DFT results

We ran the Bethe-Salpeter equation (on r²SCAN's bands, from G0W0's gap) on Cs2TiGe3O9 (space group R32) (gap: G0W0) and found that its calculated first bright exciton energy (based on the G0W0 gap) is 4.80 eV.